formula & space group & system & theory & remark & result \\
\hline
amorphous Ga-Zn oxide (Ga:Zn = 2:1) & - & O atom (of a hydroxyl; neighbours Ga at 1.84 Å (which has 4 O), Ga at 1.92 Å (5 O); H at 0.993 Å; 0.99 Å from the defect) at interstitial H (charge +1; as a hydroxyl; nearest metals Ga at 2.3 Å, Ga at 2.4 Å, Ga at 2.6 Å, Ga at 3.3 Å and Ga at 3.3 Å) & r²SCAN with a full core hole & such values missed their lab check; a learned potential made the glass & ΔE_onset (O K-edge XAS, relative to the same atom without the defect) 1.14 eV; defect-induced shift of the same atom's O K-edge absorption centroid 0.91 eV \\
[Sc(H3SiO4)2(H2O)4]⁺ cation in water & - & octahedral, singlet, ligand bound by 2 O, protonated at O ×6; ligand, in any protonation state: silicate & B3LYP-D4/C-PCM with no outer waters & - & length of the shortest bond between Sc and the ligand's O 1.967 Å; longest scandium–oxygen bond length to the ligand 1.974 Å; shortest Sc–O(aqua) bond length 2.192 Å; length of the longest scandium–water bond 2.247 Å \\
bare Rh(111) & - & ordered monolayer of the sulfonic acid C4H10O3S (R-SO3H → RSO3* + ½ H2, R = butyl), 3.22 molecules per nm², 1 per cell & optB88-vdW on rev-vdW-DF2 geometries & not checked against measurements; noisy by about 0.05 eV & work function of the surface without the monolayer 5.46 eV \\
bare GaAs(110) & - & recoil ejection of Ga from the surface, kick 25° from the outward normal at a random open azimuth to the Ga atom, which has 3 Ga-As bonds to the surface and lies 0.66 Å below the highest atom, 1.35 nm² cell at 0 K, one trajectory after a recoil of 6.752 eV & r²SCAN molecular dynamics & - & instantaneous restoring force experienced by Ga at time 128.36 fs 0.78 eV/Å; instantaneous restoring force experienced by Ga at time 154.63 fs 0.57 eV/Å; instantaneous restoring force experienced by Ga at time 188.46 fs 0.24 eV/Å \\
Al3Ni2 & #164 & F interstitial (F(i)), at 1 bar F2, assuming no compound formation & PBEsol on rescaled r²SCAN geometries & not checked against measurements; beyond the dilute limit, so only a formal value & log10 of the equilibrium concentration of dissolved F in atoms per host atom at 100 °C 28.0; log10 of the equilibrium concentration of dissolved F in atoms per host atom at 400 °C 13.8; log10 of the equilibrium concentration of dissolved F in atoms per host atom at 800 °C 7.3 \\
AlRu & #221 & under [210] uniaxial tensile stress & DFT-r2SCAN & past the first instability in r2SCAN & length of the most stretched Ru–Ru bond at 17.5% tensile strain 3.452 Å; length of the most stretched Ru–Ru bond at 19.1% tensile strain 3.499 Å; length of the most stretched Ru–Ru bond at 19.7% tensile strain 3.518 Å; length of the most stretched Ru–Ru bond at 20% tensile strain 3.530 Å; length of the most stretched Ru–Ru bond at 20.6% tensile strain 3.559 Å; length of the most stretched Ru–Ru bond at 21.2% tensile strain 3.635 Å \\
ferroelectric TaLiO3 & - & Pd incorporated on the Li sublattice (Pd(Li)) & r²SCAN with HSE06 band edges & less sure for a partly filled d or f shell; a charge may not be stable; the host's gap is unsure & transition level ε(−/0) measured from the VBM 3.65 eV; transition level ε(−/0) measured down from the CBM 1.78 eV \\
sinoite (Si2N2O) & - & P–Al complex (P(Si)–Al(Si)), charge +1, spin 1/2, about C1 symmetry, nucleus: Si with 1 O at 1.62 Å and 3 N at 1.70 to 1.76 Å, 1.76 Å from the atom with the most spin & PBEsol on HSE06 geometries & the isotropic part lacks core polarization & isotropic part of the ²⁹Si hyperfine tensor 16.0 MHz; b(²⁹Si) (A∥ = a + 2b) 0.13 MHz \\